Formula & Space group & Theory & Result \\
\hline
SnCu$_2$Br$_6$ & R$\bar{3}$, #148 & vdW-DF3-opt2 & volumetric mass density 4.96 g/cm³; signed distance to the hull of all other phases (positive above) 12 meV/atom \\
HfMgLuLaO$_6$ & P2$_1$, #4 & r²SCAN & calculated smallest valence-to-conduction band separation at the same k-point 5.16 eV \\